Computed values

crystal, system, theory, shortest bond from adsorbate C to surface Mo [Å], shortest bond from adsorbate H to surface Mo [Å], longest C-H bond length within the adsorbate [Å], C-C bond length within the adsorbate [Å]
C2H5 on the (110) surface of molybdenum precovered with 5.3 iodine atoms per nm², simulation cell of 1.12 nm² in the surface plane, rev-vdW-DF2, 2.33, 2.02, 1.16, 1.53